First-principles data

Task: estimate the r²SCAN ΔSCF on r²SCAN+rVV10 geometries result for a surface Al atom (bonded to 3 N, and to C of the adsorbate; 1.7 Å below the adsorbate-free surface's top heavy atom; Al-N 1.88 Å, Al-adsorbate C 2.13 Å) beside intact adsorbed GaMe3 on AlN(0001) with 0.75 F per top-layer Al atom (adsorbed at a surface density of 1.00 × 10¹⁴ per cm²) (remark: its lab check passed, but had no case like this; the slab has an unscreened polarization field; the slab's own field lowers the top's lines by roughly 0.55 eV against the substrate's; at best metastable, as a reacted form is lower; a bond of the surface opens).
Answer: core-level Al 2p3/2 binding-energy shift (relative to the substrate's own line) 0.36 eV and initial-state part of the Al 2p3/2 shift (relative to the substrate's own line) 0.25 eV